Calculated properties

baddeleyite-type HfO2, hydrogen interstitial neighboring an oxygen self-interstitial, charge -1, atom: O with 3 Hf at 2.08 to 2.11 Å and 3 O at 2.29 to 2.61 Å, 2.3 Å from the defect
functional: HSE06 ΔSCF on r²SCAN geometries
remark: such values missed their lab check
core-level O 1s binding-energy shift (relative to the same site in the perfect crystal): -0.74 eV
core-level O 1s binding-energy shift (relative to the mean over O's sites in the perfect crystal): -1.00 eV

substrate-free ZrO2 film with a thickness of 6 cation layers, cut parallel to the (001) plane of the polar Pca21 crystal, polar axis along c, under -3% biaxial strain, clean surfaces labeled by the as-cut polarization
functional: r²SCAN+rVV10
remark: not checked against measurements; the film left that phase as it relaxed, and what it became depends on the search
mean bond length in cation layer 1 (counted from the polarization's positive face): 2.042 Å
mean bond length in cation layer 2 (counted from the polarization's positive face): 2.103 Å
mean bond length in cation layer 3 (counted from the polarization's positive face): 2.123 Å
mean bond length in cation layer 4 (counted from the polarization's positive face): 2.123 Å
mean bond length in cation layer 5 (counted from the polarization's positive face): 2.104 Å
mean bond length in cation layer 6 (counted from the polarization's positive face): 2.042 Å

amorphous In-Ga-Zn oxide (In:Ga:Zn = 3:1:1), O atom (bonded to 3 In; 3.91 Å from the defect) at interstitial H (charge -1; as a hydroxyl; nearest metals In at 2.4 Å, In at 2.5 Å, In at 2.9 Å, Ga at 2.9 Å and Ga at 3.3 Å)
functional: LAK on r²SCAN geometries
remark: such values missed their lab check; a learned potential made the glass; metals trap two of the electrons, and in HSE06 such forms are almost never as stable as charge +1
quadrupole coupling C_Q of ¹⁷O: 3.76 MHz

single Rh adatom at a B-type step on Rh(111) with 50% Co in the edge row, at every other site
functional: transition-state theory on PBEsol
remark: the same calculation in r2SCAN+rVV10 missed its lab check on barriers; the added element's arrangement is assumed
rate per path of hopping on the terrace (25 °C): 8.6e+08 s⁻¹
rate per path of hopping on the terrace (100 °C): 4.2e+09 s⁻¹
rate per path of hopping on the terrace (250 °C): 2.5e+10 s⁻¹
rate per path of hopping on the terrace (400 °C): 6.8e+10 s⁻¹

layered hexagonal Al0.75Sc0.25N doped with 8.33 cat% B, held flat, on a wurtzite-phase (0001) template at +3% epitaxial strain, single quasirandom Al32Sc12B4N48 supercell
functional: r²SCAN+rVV10
remark: not checked against measurements
lattice constant a: 3.302 Å
lattice constant c: 4.404 Å

LiRh2Si2 (space group P4/mbm), r2SCAN-relaxed structure
functional: DFT-r2SCAN
product ρλ of resistivity and mean free path (constant mean free path, along a): 19.7 ×10⁻¹⁶ Ω m²
product ρλ of resistivity and mean free path (constant mean free path, along c): 17.3 ×10⁻¹⁶ Ω m²
product ρλ of resistivity and mean free path (constant mean free path, from the conductivity's mean over directions): 18.8 ×10⁻¹⁶ Ω m²

amorphous phase of In-Ga-Zn-O with 2:1:1 cation stoichiometry, Zn atom (bonded to 4 O at 1.89 to 2.04 Å) (the lower in coupling of 2 such), defect-free, melt-quenched sample 7
functional: HSE06 on r²SCAN geometries
remark: such values missed their lab check; a learned potential made the glass
quadrupole coupling C_Q of ⁶⁷Zn: -25.1 MHz

bare Ru(0001), surface Ru atom (bonded to 9 Ru, and to C of the adsorbate; level with the adsorbate-free surface's top heavy atom) beside the adsorbed product of the step aniline → NHPh* + H* (aniline dissociates at a bond to H), coverage 0.99 per nm²
functional: r²SCAN on r²SCAN+rVV10 geometries
remark: the product may have lower forms
Bader charge of Ru (ground state): 0.10 e
Bader charge of Ru (with the core hole, counting its charge): -0.20 e

SiH2I2 adsorbed on bare anatase TiO2(101), coverage 0.86 per nm², reacted: split into SiH2I (on O and Ti) and I (on Ti), 1 I-Si bond opened
functional: HSE06-D3//r²SCAN+rVV10
remark: not checked against measurements; other products may be lower
reactive adsorption energy from the gas (negative if exothermic): -1.95 eV

gas-phase formation of MoOCl2I and SiH2ClI from MoOCl3 and SiH2I2 via ligand exchange
functional: ωB97X-D3(BJ)
Mo-I distance (new bond in the first product): 2.56 Å
Mo-I Mayer bond order (new bond in the first product): 1.21
Hirshfeld charge on the Mo in the first product: 0.69 e
Si-Cl distance (new bond in the second product): 2.04 Å
Si-Cl Mayer bond order (new bond in the second product): 1.18
Hirshfeld charge on the Si in the second product: 0.30 e

p(2×2) asymmetric-dimer phase of bare Si(100), band of the antisymmetric deformation of CH3 bonded to C (mixed with the antisymmetric deformation of CH3 bonded to N; scissor of CH2 bonded to C and N; 8 modes per cell) at the reacting site after the step Hf(NEtMe)4 → Hf(NEtMe)3* + NEtMe*, cell area 1.2 nm²
functional: r²SCAN+rVV10
remark: the product may have lower forms
share of the named motion in the band: 60 %

gaseous CHCl, name: chloromethylene
functional: binary-encounter-Bethe (BEB) theory on Hartree-Fock orbitals with an ωB97M-V threshold
remark: not checked against measurements; a ground state's spin is unsure
electron energy at the peak of the ionization cross section: 72 eV